First-principles data

| compound | symmetry | functional | remark | mean distance to the closest neighbouring atom [angstrom] |
|---|---|---|---|---|
| BaZnCd | C2/m | DFT (PBEsol) | doubtful | 2.942 |